Calculated properties

ZrCo2Si2 (I4/mmm) by LAK (remark: doubtful: it includes the strain energy of another functional's geometry) => E_form -0.59 eV/atom
Sr4SnS5 (I4/mmm) by PET-OMAD-S (machine-learned potential) => E_form -1.85 eV/atom
InGaAlP3 (P3m1) by SCAN+rVV10 => E_form -0.47 eV/atom
ordered Cd0.25Zn0.75S0.5Se0.5 (Amm2) by PBEsol+D3(BJ) (remark: doubtful: it includes the strain energy of another functional's geometry) => E_form -0.66 eV/atom
ordered Hf0.5Zr0.25Ti0.25N (Pmmm) by HSE06 => E_form -1.77 eV/atom
In7As3Sb4 (R3m) by r²SCAN+D3(BJ) (remark: doubtful: it includes the strain energy of another functional's geometry) => E_form -0.25 eV/atom
Ag3Au3Zn4 (C2/m) by optB88-vdW (remark: doubtful: it includes the strain energy of another functional's geometry) => E_form -0.12 eV/atom
Zn4Mg2Se4TeS (Cm) by PET-MAD-S 1.6 (machine-learned potential) => E_form -0.99 eV/atom
BaPtSn3 (I4mm) by MACE-MPA-0 (machine-learned potential) => E_form -0.68 eV/atom
CoMgSb (F-43m) by LDA => E_form -0.22 eV/atom
Ni5Sn (Cmmm) by MS-PBEl => E_form -0.07 eV/atom
Ti2MoRu (P4/mmm) by SevenNet-0 (machine-learned potential) => E_form -0.59 eV/atom